With r²SCAN, we obtain for YRuVO6 [P-1, #2] a volume per atom of 12.0 Å3/atom.

Calculations on CoPd9Tl2As2 [Cmm2, #35] with GGA-PBEsol yield a mass density of 11.83 g cm⁻³, a formation energy with respect to competing phases of 65 meV per atom and an electronic DOS g(E_F) of 0.40 per eV per atom.

With r²SCAN, we obtain for the Cs2ScInSn3(0 0 1) surface [Pnma, #62] a specific surface energy of 0.11 J m-2.

Calculations on Pr2Co12P7 [P-6, #174] with r²SCAN yield a mass density of 7.72 g cm⁻³, a formation energy with respect to competing phases of 12 meV per atom and an electronic DOS g(E_F) of 0.39 per eV per atom.

With HSE, we obtain for BaRh2SiS6 [P-1] a net magnetization of 0.00 μB per atom.

With r²SCAN, we obtain for the Mg2Pd2H(1 1 0) surface [Cmce, #64] a work function Φ of 3.58 eV.

Calculations on LaZr2TiN5 [Pnma, #62] with r²SCAN yield a heat of formation of -1.77 eV atom⁻¹.

Calculations on Sr12Pb4Po3Te13 [Im-3m] with r²SCAN+rVV10 yield a mass density of 5.86 g cm⁻³, a formation energy with respect to competing phases of 32 meV per atom and a crystal binding energy relative to isolated atoms of 3.94 eV atom⁻¹.

With r²SCAN, we obtain for CuMgMo2N3 [Pm, #6] a mass density of 7.47 g cm⁻³, a formation energy with respect to competing phases of 47 meV per atom, a crystal binding energy relative to isolated atoms of 5.18 eV atom⁻¹ and an electronic DOS g(E_F) of 0.13 per eV per atom.

Calculations on Pa2GeS [P6_3/mmc, #194] with r²SCAN yield a net magnetization of 0.00 μB per atom.

Calculations on (CO2)3(Cl2) [R-3c, #167] with diffusion Monte Carlo on cohesion (with LDA's fixed nodes) yield an atomisation energy per atom calculated with diffusion QMC of 4.87 eV atom⁻¹.

Calculations on Mg2Al2C2S [R-3m, #166] with r²SCAN+rVV10 yield a net magnetization of 0.00 μB per atom.